DFT results

When a free-standing (111) slab of monoclinic (P21/c) ZrO2 with 5 cation layers (with 4 × (O replaced by 2 F) on each face per 49 Å² cell) is calculated with r2SCAN+rVV10 (remark: not checked against measurements; the k-mesh can miss a band edge), the E_ea relative to the bulk conduction-band edge (mean of both sides) is 5.63 eV.

When a free-standing (001) film of 6 cation layers cut from polar orthorhombic (Pca21) HfO2 (polar axis c, with 3 H2O taken up on each face and 1 × (H⁺ taken off on the positive face and H⁺ added on the negative face) per 26 Å² cell) is calculated with r2SCAN+rVV10 (remark: not checked against measurements; some molecules are loosely bound and turn easily; sensitive to the arrangement of H; the k-mesh can miss a band edge), the electron affinity from the bulk CBM at the positive polar surface is 1.39 eV and the electron affinity (EA) based on the bulk conduction band edge, on the face with negative polarisation charge is 0.27 eV.

We ran r2SCAN+rVV10 on a slab model of the antipolar orthorhombic Pbca Hf0.5Zr0.5O2 (201) surface (free-standing, 7 cation layers) (indexed on a 10.0 × 5.2 × 5.1 Å cell, Hf and Zr in alternate planes, bare) (remark: not checked against measurements; the k-mesh can miss a band edge) and found that its electron affinity χ referenced to the bulk CBM on the side with the higher vacuum level is 1.97 eV and its bulk-referenced electron affinity (lower-vacuum-level side) is 1.93 eV.